DFT results

Within HSE06, an O-vacancy–2H complex near the interface of an Al2O3 overlayer on GaN(0001) (amorphous Al2O3 on GaN(0001) (Ga face), interface no. 1, 1.1 Å from the interface into the Al2O3) (remark: one site in one model; includes a wider rearrangement of the stack; a lower structure may be missing; the passivant doesn't stay bonded at the defect; not checked against measurements) is found to have a binding energy (positive if bound) relative to 2 separate atoms of interstitial H 5.1 Å into the amorphous Al2O3 (Fermi level at the VBM of GaN) of -3.40 eV.
CH3F(a) → CH3(a) + F(a) on RuAl(110)-Al/Ru was studied in rev-vdW-DF2 (remark: the saddle is mainly another motion than the bond's breaking; further bonds break past the saddle), where its C-F distance in the transition state (breaking bond) equals 1.40 Å, its magnitude of the transition state's imaginary frequency (rigid slab) equals 939 cm-1, its net Bader charge on the adsorbate in the transition state equals -0.22 e and its zero-point correction to the forward barrier equals -0.16 eV.
The band of the C-H stretch of CH2 bonded to C and N (mixed with the C-H stretch of CH3 bonded to N; the lower in wavenumber of 2 such; 4 modes per cell) at the reacting site after the step N-H* + Hf(NEtMe)4 → N-Hf(NEtMe)3* + HNEtMe on β-Si3N4(0001) with 6.0 NH2 and 6.0 NH per nm² (1.5 nm² cell) was studied in GGA-PBEsol (remark: not checked against measurements; the product may have lower forms), where its infrared intensity (per cell, field normal to the surface) equals 22 km/mol.
Within HISS, an O_Si center in Si (total magnetic moment 0 μB for q = 0 and 1 μB for q = -1) (remark: it has rearranged away from the named sites; a lower electronic state was found; such barriers missed their lab check, and real ones can be far lower) is found to have a classical capture barrier from the configuration-coordinate curves (electron capture at charge 0) of 0.04 eV, a Marcus capture barrier (electron capture at charge 0) of 0.07 eV and a Marcus capture barrier (hole capture at charge -1) of 1.00 eV.
The etch step *YF2 + *O + HF(g) + H2O(g) → *YF2-F + *O-H + H2O(g) (HF splitting its H-F bond over YF2 and O, with H2O as the proton's relay) on fluorinated bixbyite Y2O3(111), with 9.3 F per nm² (at a site with one Y that starts bonded to O at 2.20, O at 2.22, O at 2.28, O at 2.33, F at 2.29 and F at 2.38 Å, 1.94 nm² cell) was studied in HSE06-D3(BJ)//r2SCAN+rVV10 (remark: one edge is a state of the slab's back; the surface has many forms, and lower ones may exist), where its calculated gap of the thin slab with its surface states (before the step) equals 4.44 eV, its highest occupied level of the slab (before the step, relative to vacuum) equals -6.30 eV, its lowest unoccupied level of the slab (before the step, relative to vacuum) equals -1.87 eV, its calculated gap of the thin slab with its surface states (after the step, with any gaseous product gone) equals 4.43 eV, its highest occupied level of the slab (after the step, with any gaseous product gone, relative to vacuum) equals -6.63 eV and its lowest unoccupied level of the slab (after the step, with any gaseous product gone, relative to vacuum) equals -2.21 eV.
the reaction Ni(CH2CHCH2)2(g) + 4 chd(g) → Ni(s) + 4 C6H6(g) + 3 C2H4(g) + 3 H2(g) (chd: 1,3-cyclohexadiene) was studied in ωB97M(2) with measured sublimation enthalpies (remark: the same calculation in ωB97M-V missed its lab check), where its reaction enthalpy at 298 K equals -0.21 eV.
Na_Zn at the perfect basal screw dislocation in ZnO [#186] (Burgers vector 1/3⟨11-20⟩, line along ⟨11-20⟩, core structure: shuffle set, in the middle of a six-membered ring, one defect per 12.9 Å of line) was studied in dielectric-dependent r2SCAN hybrid on r2SCAN geometries (remark: the same calculation in r2SCAN missed its lab check in Si), where its binding energy to the dislocation (positive if they attract, charge -1) equals 0.64 eV.
Within RPBE + transition-state theory with a kT/h prefactor, an As3≡Ga• dangling bond near the Al2O3/In0.5Ga0.5As(110) interface (1.2 Å into the In0.5Ga0.5As from interface 1, the upper (110) face of In0.5Ga0.5As against Al2O3, total charge 0, reaction: Ga-H → bare Ga + H in a nearby bond) (remark: one path at one site in one model; the bonds that change differ from those named; an end point may not be fully relaxed; the path dips below its end; not checked against measurements) is found to have a log10 of the zero-point-corrected reverse rate per second (at 125 °C) of 8.6 and a log10 of the zero-point-corrected reverse rate per second (at 400 °C) of 10.6.
Within HSE06, H interstitial near the Si3N4–Si(111) interface (2.4 Å into Si from interface 1, 1 Si bonds at q = +1, 1 Si bonds at q = -1) (remark: one site in one model) is found to have a net spin moment (charge state 0) of 1 μB, a length of the H atom's shortest bond, to Si (charge state 0) of 1.576 Å, an intrinsic atomic orbital (IAO) charge of the H atom (charge state 0) of -0.10 e and a largest Hirshfeld spin of one atom, on Si (charge state 0) of 0.33 μB.
Within HSE06-D3//r2SCAN+rVV10, acetylacetone (enol) adsorbed on bare tetragonal SrTiO3(001), TiO2-ended (molecularly adsorbed at 0.83 per nm²) (remark: the real surface's reconstruction is left out; at best metastable, as a reacted form is lower in r2SCAN+rVV10) is found to have an adsorption energy (negative if bound) of -1.79 eV.
The band of the Hf-O stretch of OH bonded to Hf (one mode per cell) at the reacting site after the step (O)2Hf(NEtMe)2* + H2O → (O)2Hf(NEtMe)(OH)* + HNEtMe (earlier: Hf(NEtMe)4 binds at O-H and loses NEtMe as HNEtMe, then the grafted group loses NEtMe as HNEtMe to another O-H) on a-SiO2 (4.1 OH/nm²) (1.5 nm² per periodic cell) was studied in r2SCAN+rVV10 (remark: one small patch, and a learned potential made the glass; the product may have lower forms), where its mean length of the stretching bonds equals 1.922 Å and its Cartesian force constant between the bond's two atoms (along the bond) equals 25.2 eV/Å².
the aqueous cleavage of the Si-Si bond of SiF-Si at a corner of a ten-atom cage cut from silicon and capped with H, as on a (111) face (a cluster model of silicon) by acid hydrolysis with H3O⁺ (extra explicit waters: 3, etchant: 1 M, mechanism: associative) was studied in LC-ωPBE-D3(BJ)/SMD//B3LYP-D4 (remark: this method missed its lab check; rough, as its top isn't a saddle; a lower path may exist; probably too high, as the hydronium must stay beside the bond), where its Gibbs energy barrier at 25 °C (largest rise from the reactants or any minimum reached first) equals 185.9 kJ/mol and its log10 of the Eyring rate per bond in s⁻¹ (25 °C, 1 mol/L of etchant) equals -19.8.